Calculations on Cs2SnTe4Zn2 in C2/m with hybrid DFT (HSE06) yield a lattice parameter along the a axis of 17.10 Å, a b of 4.545 Å, a c of 8.976 Å, a volumetric mass density of 5.165 g/cm³, a ⟨d_NN⟩ of 2.980 Å and a β angle of the conventional unit cell of 109.0 deg. With r2SCAN+D3(BJ), we obtain for CuO2SSi in Pmc2_1 (under 2 GPa pressure) a lattice parameter along the a axis of 2.904 Å, a volumetric mass density of 3.866 g/cm³, a ⟨d_NN⟩ of 1.800 Å, a shortest O–neighbor distance in the first coordination shell of 1.597 Å, a first-shell O bond distance (max.) of 1.661 Å and a dilatation ΔV/V of -5.018 %.